Ag2 Ga2 S3 Se1 in C2, monoclinic, (101) surface
functional: r2SCAN meta-GGA
surface formation energy: 0.46 J/m2

BaAg3ZnTa3O12 in R-3, (10-11) surface
functional: r2SCAN meta-GGA
surface formation energy: 0.89 J/m2

Cu1 La1 Ni1 Si2 Th1 in P3m1, trigonal, (0001) surface, no spin
functional: r2SCAN meta-GGA
surface formation energy: 1.47 J/m2

Ho2Pt in Pnma, (112) surface
functional: DFT (PBEsol)
surface formation energy: 1.27 J/m2

Cu2 Ni1 Sr3 in Pnma, orthorhombic, (011) surface, no spin
functional: r2SCAN meta-GGA
surface formation energy: 0.67 J/m2

Ca1 Ge1 Pb1 in Cmcm, orthorhombic, (131) surface
functional: r2SCAN meta-GGA
remark: perhaps lowered by a distortion
surface formation energy: 0.42 J/m2

Mo4 S10 Se7 Te3 Ti3 Zr3 in P3, trigonal, (0001) surface
functional: r2SCAN+rVV10
surface formation energy: 0.14 J/m2

As6 Ge1 Os1 Re2 in I4/mmm, tetragonal, (110) surface
functional: r2SCAN+rVV10
surface formation energy: 1.20 J/m2